Computed values

PBEsol predicts that Mg2CdZnO4 [P4/mmm] ((001) biaxial strain, ε = -3%) (remark: without LO-TO splitting) has a highest optical phonon frequency at Γ of 632 1/cm.
r2SCAN predicts that Ca3ZnSe4 [Pm-3m] has a calculated E_gap of 0.00 eV.
PBE gives Au3VSe3S [R3m] a lowest optical phonon frequency at Γ (imaginary shown as negative) of 28.76 1/cm.
r2SCAN+D3(BJ) gives PbHgSeTe [P63mc] an electron effective mass m* of 0.38 m_0.